First-principles data

clean monoclinic ZrO2(-111), ordered monolayer of the carboxylic acid C7HF5O2 (R-COOH → RCOO* + H*, R = pentafluorophenyl, H* on a surface anion), 2.25 molecules per nm², 1 per cell
functional: rev-vdW-DF2
remark: this kind of calculation missed its lab check; such tilts were far too large
cant angle of the chains from the surface normal: 50 degrees

clean Pd(111), ordered monolayer of the phosphonic acid C18H39O3P (R-PO(OH)2 → RPO3H* + ½ H2, R = octadecyl), 3.81 molecules per nm², 1 per cell
functional: rev-vdW-DF2
remark: this kind of calculation missed its lab check; r2SCAN+rVV10's magnetism here may be an artefact; such tilts were far too large
cant angle of the chains from the surface normal: 49 degrees

clean anatase TiO2(101) surface, ordered monolayer of the sulfonic acid C4H10O3S (R-SO3H → RSO3* + H*, R = butyl, H* on a surface anion), 2.58 molecules per nm², 1 per cell
functional: rev-vdW-DF2
remark: this kind of calculation missed its lab check; such tilts were far too large
cant angle of the chains from the surface normal: 79 degrees

clean monoclinic HfO2(001), ordered monolayer of the phosphonic acid C11H26NO3P (R-PO(OH)2 → RPO3H* + H*, R = 11-aminoundecyl, H* on a surface anion), 3.79 molecules per nm², 1 per cell
functional: rev-vdW-DF2
remark: this kind of calculation missed its lab check; such tilts were far too large
cant angle of the chains from the surface normal: 49 degrees

bare tetragonal SrTiO3(001), TiO2-ended, ordered monolayer of the amine C18H39N (R-NH2 → RNH2*, R = octadecyl), 3.3 molecules per nm², 1 per cell
functional: rev-vdW-DF2
remark: this kind of calculation missed its lab check; such tilts were far too large
cant angle of the chains from the surface normal: 54 degrees

pristine α-Al2O3(1-102), ordered monolayer of the thiol C12H26S (R-SH → RS* + H*, R = dodecyl, H* on a surface anion), 4.11 molecules per nm², 1 per cell
functional: rev-vdW-DF2
remark: this kind of calculation missed its lab check; such tilts were far too large
cant angle of the chains from the surface normal: 46 degrees